Task: estimate the DFT-HSE06 result for SrOsF6 (strontium osmium fluoride) (space group R-3m).
Answer: enthalpy of formation -2.66 eV atom⁻¹

Q: What does DFT (LDA) give for MgSc2Te4 (magnesium scandium telluride) (space group Ama2) (remark: doubtful: it includes the strain energy of another functional's geometry)?
A: The enthalpy of formation is -0.83 eV atom⁻¹.

Task: estimate the DFT-PBEsol result for GaBiO2 (space group C2/m).
Answer: enthalpy of formation -1.37 eV atom⁻¹

Q: What does DFT-PBEsol give for the Ti-W-Cu compound Ti5WCu4 (space group P4/mmm)?
A: The enthalpy of formation is -0.05 eV atom⁻¹.

Task: estimate the DFT-r2SCAN result for Pb3ZnSe2Te2 (space group R3m).
Answer: enthalpy of formation -0.50 eV atom⁻¹

Task: estimate the DFT-r2SCAN result for Sc2InS (scandium indium sulfide) (space group P6_3/mmc).
Answer: enthalpy of formation -1.34 eV atom⁻¹

Task: estimate the DFT-PBEsol result for Zr4TiSe5 (zirconium titanium selenide) (space group C2/m).
Answer: enthalpy of formation -1.16 eV atom⁻¹

Q: What does WC give for HfNbF6 (hafnium niobium fluoride) (space group Fm-3m) (remark: doubtful: a missing or small moment may come from starting with too little spin, or none)?
A: The enthalpy of formation is -3.14 eV atom⁻¹.